First-principles data

| Compound | Symmetry | Case | Method | Remark | Result |
|---|---|---|---|---|---|
| YZr2N3 | I4/mmm | P substituting for N (next to 1 Y and 5 Zr), 1 in 15 | GAM | - | substitution energy 1.58 eV |
| GdCrO₄ | - | (110) film, thickness ≈ 10 Å, Se substituted for the outermost O | PBEsol+DMFT | 4f levels left out | calculated bandgap energy 0.00 eV |
| monoclinic Hf₄Nb₂Al₃C₃ | No. 15 | neutral missing hafnium atom (site 1 of 2), simulation box of 24 atoms | optB88-vdW | - | average DOS within approximately ±0.4 eV of the Fermi level 0.453 states/eV per atom |
| MnRhPtAl | F-43m | - | WC | - | total magnetic moment per atom 1.12 μ_B/atom |